Task: estimate the rev-vdW-DF2 result for NO adsorbed on N(CH3)2-precovered Mo(110) with 4.5 N(CH3)2 per nm² (cell cross-section 1.12 nm^2) (remark: the layer rearranges into a higher form than its reference, and a lower one may exist).
Answer: net Bader charge on the adsorbate -1.41 e, work function change on adsorption 0.11 eV and highest harmonic wavenumber of the adsorbate 818 cm-1

Task: estimate the rev-vdW-DF2 result for adsorbed NH3 on the iridium (211) surface already bearing 1.6 methylcyclopentadienyl groups per square nanometer (cell cross-section 1.82 nm^2).
Answer: net Bader charge on the adsorbate 0.19 e, work function change on adsorption -0.31 eV and highest harmonic wavenumber of the adsorbate 3435 cm-1